r²SCAN predicts that yttrium diffusion by exchange with a vacancy in cubic ruthenium monoaluminide (Pm-3m, no. 221) (substituting for Al, as a complex with a vacant Al site) (remark: not checked against measurements; a structure wasn't relaxed in its final electronic state; an upper bound; activation energies built on it missed their lab check) has a migration barrier (in all three dimensions) of 3.67 eV and a top of the highest hop in which the guest moves (above the lowest guest-vacancy pair) of 2.61 eV. HSE06 on r²SCAN geometries gives an O atom (bonded to 1 Ga and 2 Zn; 3.08 Å from the defect) at an O vacancy with one H 2.9 Å away (charge -1; as H on metal; the missing O was bonded to 3 In; the metals nearest to the vacant site are In at 1.9 Å, In at 1.9 Å, In at 2.0 Å, Zn at 2.9 Å and Ga at 3.5 Å) in non-crystalline InGaZnO4 formed by cooling at 3 kelvin per picosecond (remark: such values missed their lab check; a learned potential made the glass; metals trap two of the electrons, and in HSE06 such forms are almost never as stable as charge +1; includes a lasting rearrangement of the glass) a quadrupole coupling C_Q of ¹⁷O of 5.23 MHz. HISS predicts that an interstitial O2 molecule in a-GaZnO with Ga:Zn = 5:1 (adjacent to a void, where the charge 0 state is a triplet O2 molecule with no metal bound to either O) (remark: a learned potential made the glass; not checked against measurements, and a related check on crystals missed; one site in one model) has an effective correlation energy U of 0.09 eV. RPBE on rescaled rev-vdW-DF2 geometries gives H in place of one Ni atom 1.7 Å below the ferromagnetic Ni(100) surface (H sits at the side of the vacancy, whose formation is included) (remark: the same calculation in rev-vdW-DF2 missed its lab check on pure metals) a substitution energy (H taken from gaseous ½ H2, Ni returned to ferromagnetic solid Ni) of 0.78 eV and a segregation energy (from the like site 5.2 Å deep, negative if this site is favored) of -0.58 eV.